| Crystal | Space group | Case | Theory | Result |
|---|---|---|---|---|
| Ba₄AsS₂ | Cmcm | - | r²SCAN | atomic volume 37 A^3/atom |
| chalcopyrite lithium indium diselenide(101) surface | I4̄2d | - | r²SCAN | surface energy σ 0.5 J m-2 |
| yttrium manganese iron oxide (Y₂MnFeO₆) | P2₁/c | - | r2SCAN+U, by a search for non-collinear orders | net moment μ_net with unconstrained spin directions 0.00 μB per formula unit |
| Co-Ni compound Co₈Ni | I4/mmm | - | r2SCAN+rVV10 | atomic volume 11 A^3/atom |
| Cu₂CdSiTe₂Se₂ | C2 | - | HSE06 | theoretical min. direct gap 1.32 eV; theoretical band gap including spin-orbit coupling 1.21 eV |
| perovskite sodium antimonate | Pnma | - | r²SCAN | G 107 GPa; E-modulus 259 GPa |
| anti-NiAs-type rhodium monoboride | - | - | r²SCAN | atomic volume 10 A^3/atom |
| bismuth gallium oxide (BiGaO₄) | P2/c | (120) face | r²SCAN | surface energy σ 1.2 J m-2 |
| As4Se4 | P21/c | (041) surface | r2SCAN+rVV10 | surface energy σ 0.2 J m-2 |
| lithium thallium chloride (LiTlCl₂) | Cmcm | - | r2SCAN+rVV10 | bulk modulus B_0 26 GPa |
| half-Heusler YPdSb | F4̄3m | - | r2SCAN+rVV10 | atomic volume 23 A^3/atom |
| Tl₂SnAs₂S₆ | P3̄ | - | r2SCAN+rVV10 | magnetic moment 0.0 μB per atom |